First-principles data

monoclinic O8 Si3 Sn1 in C2/m, -3% uniaxial strain along [010]
functional: PET-MAD-S 1.6 (machine-learned potential)
energy relative to the unstrained cell: 13.67 meV/atom
uniaxial stress, positive in tension: -17.15 GPa

SnGeO4 in Cmmm, +2% biaxial strain in the (001) plane
functional: GGA-PBE
energy relative to the unstrained cell: 7.164 meV/atom
mean in-plane stress, positive in tension: 5.250 GPa

tetragonal lithium indate (LiInO2) in P4/nmm, +1.5% biaxial strain in the (001) plane, other dimensions held
functional: DFT-LDA
energy relative to the unstrained cell: 3.551 meV/atom
mean in-plane stress, positive in tension: 3.299 GPa

Ba3ZrTi2O9 in P4mm, +1% uniaxial strain along [100]
functional: rigid-ion Morse (force field)
remark: doubtful
energy relative to the unstrained cell: 0.912 meV/atom
uniaxial stress, positive in tension: 2.121 GPa

TaNbO5 in P2/m, +2.25% biaxial strain in the (001) plane
functional: MACE-MPA-0 (machine-learned potential)
remark: doubtful: it relaxed to a cell whose proportions differ from the given one's by over 8%
energy relative to the unstrained cell: 3.842 meV/atom
mean in-plane stress, positive in tension: 1.464 GPa

β-tin(IV) nitride in P63/m, -0.75% uniaxial strain along [11-20]
functional: MACE-MPA-0 (machine-learned potential)
energy relative to the unstrained cell: 0.331 meV/atom
uniaxial stress, positive in tension: -0.839 GPa

ZrSnS2Se2 in C2, -3% uniaxial strain along [010]
functional: GGA-PBE
energy relative to the unstrained cell: 0.761 meV/atom
uniaxial stress, positive in tension: -0.244 GPa

rhombohedral Cd1 Se2 Zn1 in R3m, +4.5% biaxial strain in the (0001) plane
functional: SevenNet-l3i5 (machine-learned potential)
energy relative to the unstrained cell: 27.25 meV/atom
mean in-plane stress, positive in tension: 3.498 GPa

Ga3AlN4 in P-43m, +1% uniaxial strain along [111], other dimensions held
functional: GGA-PBE
energy relative to the unstrained cell: 1.280 meV/atom
uniaxial stress, positive in tension: 3.723 GPa

monoclinic Ga5 In3 N8 in Pm, +1.5% biaxial strain in the (001) plane, other dimensions held
functional: PW91
energy relative to the unstrained cell: 6.124 meV/atom
mean in-plane stress, positive in tension: 4.684 GPa

monoclinic Bi1 Ge2 S5 Sb1 in Cm, -1.5% uniaxial strain along [001]
functional: PET-OMat-S (machine-learned potential)
energy relative to the unstrained cell: 0.540 meV/atom
uniaxial stress, positive in tension: 0.514 GPa

tetragonal Ga6 K1 Na3 in I4mm, +3% biaxial strain in the (001) plane
functional: PET-MAD-S 1.6 (machine-learned potential)
energy relative to the unstrained cell: 10.56 meV/atom
mean in-plane stress, positive in tension: 2.204 GPa

CoAs2 in P21/c, +4.5% shear strain between [010] and [001]
functional: GGA-PBEsol
energy relative to the unstrained cell: 11.83 meV/atom
shear stress: 5.575 GPa

Ta2Nb4AsP5 in Cm, +1% uniaxial strain along [001]
functional: GGA-PBE
energy relative to the unstrained cell: 0.943 meV/atom
uniaxial stress, positive in tension: 2.058 GPa

trigonal Hf1 S2 Se2 Sn1 in P3m1, +3% biaxial strain in the (0001) plane
functional: PBE+D3(BJ)
energy relative to the unstrained cell: 17.88 meV/atom
mean in-plane stress, positive in tension: 3.856 GPa

cubic zinc telluride (ZnTe) in F-43m, +1.2% biaxial strain in the (001) plane
functional: PET-OMAD-S (machine-learned potential)
energy relative to the unstrained cell: 1.527 meV/atom
mean in-plane stress, positive in tension: 0.725 GPa

PtNiSi2 in Pm, +1.5% shear strain between [100] and [010]
functional: PET-OMat-S (machine-learned potential)
energy relative to the unstrained cell: 0.644 meV/atom
shear stress: 1.158 GPa

rhombohedral Cd1 In1 O4 Sc1 in R3m, +1.5% uniaxial strain along [0001]
functional: SevenNet-0 (machine-learned potential)
energy relative to the unstrained cell: 1.533 meV/atom
uniaxial stress, positive in tension: 2.307 GPa

rhombohedral Br1 Mg2 P1 in R3m, -1% biaxial strain in the (11-20) plane
functional: SevenNet-0 (machine-learned potential)
energy relative to the unstrained cell: 0.599 meV/atom
mean in-plane stress, positive in tension: -0.353 GPa

AuCuAl4 in Cccm, +2.4% uniaxial strain along [100], other dimensions held
functional: MACE-MPA-0 (machine-learned potential)
energy relative to the unstrained cell: 4.628 meV/atom
uniaxial stress, positive in tension: 3.610 GPa

molybdenum dioxydibromide (MoO2Br2), two-dimensional structure, +0.5% biaxial strain in its plane
functional: MACE-MPA-0 (machine-learned potential)
energy relative to the unstrained cell: 0.513 meV/atom
mean in-plane stress, positive in tension: 0.519 N/m

copper aluminum telluride (CuAlTe2), two-dimensional structure, +1.5% uniaxial strain in its plane, at right angles to a shortest lattice vector
functional: PET-MAD-S 1.6 (machine-learned potential)
energy relative to the unstrained cell: 1.212 meV/atom
uniaxial stress, positive in tension: 0.677 N/m

SiO2 in C2/c, -1.5% uniaxial strain along [100]
functional: Tersoff (force field)
energy relative to the unstrained cell: 0.731 meV/atom
uniaxial stress, positive in tension: -0.846 GPa

cubic Ba2 O6 Sn1 Zr1 in Fm-3m, -0.75% uniaxial strain along [111]
functional: PET-OMAD-S (machine-learned potential)
energy relative to the unstrained cell: 0.545 meV/atom
uniaxial stress, positive in tension: -1.634 GPa

monoclinic Hf1 O8 Si1 Ti1 Zr1 in P2, +1% biaxial strain in the (100) plane
functional: MACE-MPA-0+D3(BJ) (machine-learned potential)
energy relative to the unstrained cell: 1.711 meV/atom
mean in-plane stress, positive in tension: 2.272 GPa

VSnS4, sheet, -2% uniaxial strain in its plane, at right angles to a shortest lattice vector
functional: PET-OMat-S (machine-learned potential)
energy relative to the unstrained cell: 3.141 meV/atom
uniaxial stress, positive in tension: -1.406 N/m

CsCu2Br3 in Cmcm, -3.6% biaxial strain in the (001) plane
functional: GGA-PBE
energy relative to the unstrained cell: 3.178 meV/atom
mean in-plane stress, positive in tension: -0.415 GPa

tetragonal Ba3 O9 Sn2 Zr1 in P4/mmm, +2.4% biaxial strain in the (001) plane
functional: SevenNet-0 (machine-learned potential)
energy relative to the unstrained cell: 14.23 meV/atom
mean in-plane stress, positive in tension: 6.093 GPa

GeTiO4 in F-43m, -4.5% biaxial strain in the (001) plane, other dimensions held
functional: GGA-PBE
energy relative to the unstrained cell: 66.23 meV/atom
mean in-plane stress, positive in tension: -10.85 GPa

monoclinic yttrium oxyorthogermanate (Y2GeO5) in C2/c, +0.8% biaxial strain in the (001) plane
functional: PET-OMAD-S (machine-learned potential)
energy relative to the unstrained cell: 1.122 meV/atom
mean in-plane stress, positive in tension: 1.571 GPa

trigonal Al1 In1 N1 Sb1 in P3m1, +2% uniaxial strain along [0001]
functional: GGA-PBE
remark: doubtful
energy relative to the unstrained cell: 3.033 meV/atom

rhombohedral Ga1 In3 O8 Zn2 in R-3m, -1.2% biaxial strain in the (0001) plane
functional: r²SCAN
energy relative to the unstrained cell: 3.461 meV/atom
mean in-plane stress, positive in tension: -3.674 GPa